First-principles data

## CrPtGa (space group Cm, #8)
r2SCAN meta-GGA results
second-order elastic constant C46: 11.2 GPa

## Ag₂Ga₂Te₃Se (space group C2, #5)
r2SCAN meta-GGA results
E_g (r2SCAN, no SOC): 0.79 eV

## C4H12N4O7Zn (space group P-1)
r2SCAN+rVV10 results
mean atoms-in-molecules (AIM) basin volume for Zn: 10.1 Å³
mean atoms-in-molecules (AIM) basin volume for C: 7.5 Å³
mean atoms-in-molecules (AIM) basin volume for O: 14.3 Å³
mean atoms-in-molecules (AIM) basin volume for N: 8.9 Å³
mean atoms-in-molecules (AIM) basin volume for H: 4.9 Å³

## MnIr4Ga3 (space group Pmmm)
r2SCAN meta-GGA results
⟨q_Bader⟩(Mn): 0.98 e
⟨q_Bader⟩(Ir): -0.90 e
⟨q_Bader⟩(Ga): 0.88 e

## Na₂TlScBr₆ (space group R3, #146)
r2SCAN+rVV10 results
mean atoms-in-molecules (AIM) basin volume for Na: 9.6 Å³
mean atoms-in-molecules (AIM) basin volume for Tl: 32.6 Å³
mean atoms-in-molecules (AIM) basin volume for Sc: 10.5 Å³
mean atoms-in-molecules (AIM) basin volume for Br: 40.4 Å³

## Rb₂U(PO₄)₂ (space group P3̄, #147)
r2SCAN+U results
principal EFG component V_zz at the Rb site: -4.01 ×10²¹ V/m²
Rb-site field-gradient asymmetry parameter: 0.07
Rb quadrupolar coupling constant C_Q (absolute value): 12.9 MHz
highest Rb NQR frequency: 6.47 MHz
principal EFG component V_zz at the P site: -2.74 ×10²¹ V/m²
P-site field-gradient asymmetry parameter: 0.07

## Y₃SbO₇ (space group Cmcm, #63)
r2SCAN meta-GGA results
bulk/shear modulus ratio: 1.78
P-wave velocity V_P: 7.21 km s⁻¹
v_t: 4.09 km s⁻¹
average sound velocity: 4.55 km s⁻¹
Θ_D: 573 K
minimum lattice thermal conductivity: 1.5 W/(m K)

## BiS (space group Cm, #8)
r2SCAN+rVV10 results
second-order elastic constant C44: 38.0 GPa
second-order elastic constant C55: 13.7 GPa
second-order elastic constant C66: 14.7 GPa
second-order elastic constant C15: -0.6 GPa
second-order elastic constant C25: 5.6 GPa
second-order elastic constant C35: 1.1 GPa